Simulation summary

Compound  Symmetry  System  Functional  Result
monoclinic Sc3Zn9Al2  C2/m, #12  point defect Zn_Al⁰, 28-atom supercell, referenced to the pure elements  PET-OMAD-S (machine-learned potential)  formation energy 0.11 eV
LaFe2Si  R3m  -  PBEsol  density of states within about 0.2 eV of the Fermi level 0.901 states/eV per atom; mean Fermi velocity 2.417 10⁵ m/s; spin polarisation near the Fermi level 8.28 %; shear modulus (Hill average) 52.63 GPa; Young's modulus (Hill average) 136.1 GPa; elastic constant C11 212.1 GPa